Task: estimate the r2SCAN result for Sc4TiNi5 (space group P4/mmm).
Answer: shear modulus 47 GPa and Young's modulus 126 GPa

Q: What does r2SCAN give for chalcopyrite ZnSiP2 (space group I-42d)?
A: The shear modulus is 60 GPa and the Young's modulus is 148 GPa.

Task: estimate the r2SCAN+rVV10 result for SbAsTe3 (space group C2/m).
Answer: shear modulus 17 GPa and Young's modulus 42 GPa

Q: What does r2SCAN+U give for BiMnO(AsO4) (space group No. 2)?
A: The shear modulus is 31 GPa and the Young's modulus is 81 GPa.